Simulation summary

r2SCAN+rVV10 predicts that a short-circuited W(110)/Hf$_{0.5}$Zr$_{0.5}$O$_{2}$(001)/W(110) capacitor with a polar Pca2_1 film (N = 8 cation planes, ordered solid solution, bcc W coherently strained to the film, abrupt single-domain slab, polarization measured from cubic Fm-3m fluorite, P along bottom→top, one H atom inserted between cation planes 1 and 2 from the bottom, one H per 79 Å² in-plane, neutral cell, planes indexed from the interface the polarization points away from) (remark: not checked against measurements) has a DOS at the Fermi level in cation layer 7 of 0.0081 per eV per cation and a DOS at the Fermi level in cation layer 8 of 0.21 per eV per cation.

r2SCAN+rVV10 gives a shorted Hf$_{0.5}$Zr$_{0.5}$O$_{2}$ FeCAP (Pca21 phase, (001) orientation) with CoAl(110) on both sides (8 cation planes thick, ordered alloy, CsCl-type CoAl strained to fit the film, abrupt single-domain model, polarization counted from cubic fluorite, polarized from bottom to top, with one O vacancy in the outermost layer at the top interface, one per 79 Å², neutral cell, planes counted from the interface that the polarization points away from) (remark: not checked against measurements; the electrode is strained by up to 6.9%; the defect may be spread over several sites) a DOS at the Fermi level in cation layer 7 of 0.0058 per eV per cation and a DOS at the Fermi level in cation layer 8 of 0.087 per eV per cation.

r2SCAN+rVV10 predicts that the short-circuited CoSi$_{2}$/o-Hf$_{0.5}$Zr$_{0.5}$O$_{2}$/CoSi$_{2}$ heterostructure (polar Pca2_1 phase, Si-terminated electrodes, all layers (001)-oriented) (8 cation planes thick, ordered alloy, fluorite-type CoSi2 strained to fit the film, abrupt single-domain model, polarization counted from cubic fluorite, with 1/2 N added for each outermost cation at its top interface, polarized toward the top interface, planes counted from the interface that the polarization points away from) (remark: not checked against measurements; the electrode is strained by up to 5.1%) has a DOS at the Fermi level in cation layer 7 of 0.0016 per eV per cation and a DOS at the Fermi level in cation layer 8 of 0.027 per eV per cation.

r2SCAN+rVV10 gives a short-circuited Ni(001)/PbZr$_{0.5}$Ti$_{0.5}$O$_{3}$(001)/Ni(001) capacitor with a tetragonal P4mm film (16 cation planes thick, ending in (Zr,Ti)O2 below and PbO above, ordered alloy, fcc Ni strained to fit the film, single domain, polarized away from the top interface, planes counted from the interface that the polarization points away from) (remark: not checked against measurements; an interface reacted) a DOS at the Fermi level in cation layer 7 of 1e-05 per eV per cation, a DOS at the Fermi level in cation layer 8 of 3.2e-06 per eV per cation, a DOS at the Fermi level in cation layer 9 of 8.4e-06 per eV per cation, a DOS at the Fermi level in cation layer 10 of 6.3e-05 per eV per cation, a DOS at the Fermi level in cation layer 11 of 0.00024 per eV per cation and a DOS at the Fermi level in cation layer 12 of 0.0031 per eV per cation.

r2SCAN+rVV10 predicts that a shorted capacitor of polar (Pca21) ZrO2 (001) between Mo(110) electrodes (8 cation planes thick, bcc Mo strained to fit the film, abrupt single-domain model, polarization counted from cubic fluorite, with 1/2 H added for each outermost cation at its top interface, polarized toward the top interface, planes counted from the interface that the polarization points away from) (remark: not checked against measurements) has a DOS at the Fermi level in cation layer 7 of 0.0081 per eV per cation and a DOS at the Fermi level in cation layer 8 of 0.15 per eV per cation.

r2SCAN+rVV10 gives a short-circuited capacitor of wurtzite Al$_{0.67}$Sc$_{0.33}$N (0001) between a Mo(110) bottom electrode and an Al(111) top electrode (8 cation planes thick, ordered alloy with zigzag chains of the rarer cation, bcc Mo and fcc Al strained to fit the film, abrupt single-domain model, polarized toward the top interface, planes counted from the interface that the polarization points away from) (remark: not checked against measurements) a DOS at the Fermi level in cation layer 7 of 0.0078 per eV per cation and a DOS at the Fermi level in cation layer 8 of 0.063 per eV per cation.

r2SCAN+rVV10 gives a zero-bias junction of FE Hf$_{0.5}$Zr$_{0.5}$O$_{2}$(001) (Pca2_1) with Ti-terminated TiN(111) on both sides (8 cation planes thick, ordered alloy, rock-salt TiN strained to fit the film, abrupt single-domain model, polarization counted from cubic fluorite, with 1/2 O removed and 1/2 N added for each outermost cation at its top interface, polarized away from the top interface, planes counted from the interface that the polarization points away from) (remark: not checked against measurements; the film became distorted at an interface) a DOS at the Fermi level in cation layer 7 of 0.059 per eV per cation and a DOS at the Fermi level in cation layer 8 of 0.33 per eV per cation.

r2SCAN+rVV10 gives a shorted capacitor of tetragonal (P4mm) PbZr0.5Ti0.5O3 (001) between O-ended RuO2(101) electrodes (11 cation planes thick, ending in (Zr,Ti)O2, ordered alloy, rutile RuO2 strained to fit the film, abrupt single-domain model, planes counted from the interface that the polarization points away from) (remark: not checked against measurements; the electrode is strained by up to 5.5%; an electrode reconstructed) a DOS at the Fermi level in cation layer 7 of 3.5e-05 per eV per cation, a DOS at the Fermi level in cation layer 8 of 0.00017 per eV per cation, a DOS at the Fermi level in cation layer 9 of 0.0010 per eV per cation, a DOS at the Fermi level in cation layer 10 of 0.0065 per eV per cation and a DOS at the Fermi level in cation layer 11 of 0.037 per eV per cation.